Calculated properties

SCAN+rVV10 run on HgSiF₆ (space group R3̄) finished: electron band mass = 0.65 m₀
DFT (LDA) run on KGaC2O6 (space group R-3) finished: electron band mass = 1.14 m₀